Computed values

| Crystal | Symmetry | System | Method | Volume [Å³/atom] |
|---|---|---|---|---|
| rhombohedral Ge2S3 | No. 148 | -2% [0001] uniaxial strain | rVV10 | 21.5 |
| rhombohedral CsLuO2 | No. 166 | - | r2SCAN | 17.8 |
| InAlPAs | Pmm2 | -3.6% biaxial strain in the (010) plane | BEEF-vdW | 23.9 |
| orthorhombic Ca3SeSi3 | No. 65 | - | HSE06 | 31.9 |
| Hf2RhZn | Fm-3m | - | PBEsol | 17.2 |
| orthorhombic CsRbLi2I4 | No. 44 | - | r2SCAN | 41.7 |
| cubic La3SnO | No. 221 | (001) plane strained biaxially by -1.6% | OFR2 | 24.6 |
| MgSn2S3 | P-3m1 | - | PET-MAD-S 1.6 (machine-learned potential) | 22.4 |